Formula & Case & Functional & Remark & Result \\
\hline
Pd in place of one N atom 2.1 Å below the TiN(100) surface & - & RPBE on rescaled rev-vdW-DF2 geometries & the same calculation in rev-vdW-DF2 missed its lab check on pure metals & energy to substitute Pd for N, with Pd from Pd(s) and N released as gaseous NH$_3$ minus 3/2 H$_2$ 5.43 eV; energy change on moving the impurity to this site from an equivalent site 4.3 Å below the surface -0.03 eV \\
MgZnO$_2$ in space group Pmc2₁ doped to 1.3×10²¹ cm⁻³ with Zr on the Mg sublattice (6.25% of sites) & ordered alloy, neutral dopants in a periodic supercell, undoped r2SCAN lattice parameters, without SOC & DFT-r2SCAN & the same calculation in HSE06 missed its lab check & calculated E$_g$(charged) − E$_g$(neutral) for the undoped host with as many extra electrons in jellium -0.061 eV; upward shift of the absorption onset energy (pristine host, same electron density, uniform neutralising background) 1.540 eV; Drude effective mass of the pure host with as many conduction electrons on a homogeneous positive background 0.599 m₀; unscreened plasma energy E$_p$ of the undoped host with an equal conduction-electron density on a uniform positive background 2.47 eV \\
tungsten segregated at the Ir(111)∥N-terminated wz-AlN(000-1) coincidence interface & interfacial solute density of one atom per 0.77 nm², 4:3 surface cells in coincidence at 30°, AlN side strained by 1% and 1% & DFT-r2SCAN & not checked against measurements; an idealized interface, with no sites tried inside the AlN; the fracture surfaces are metastable & free-surface segregation energy of a solute from a substitutional site in bulk Ir to the Ir fracture surface (negative if bound) -0.23 eV \\
Cl-doped cubic ZnS (F-43m) with 6.25% of the S sites substituted (1.6×10²¹ cm⁻³) & periodic charge-neutral doping, pristine r2SCAN lattice constants, SOC not included & HSE06 on r2SCAN geometries & this method missed its lab check & calculated doping-induced change in the separation of the host-like conduction and valence band edges -0.160 eV \\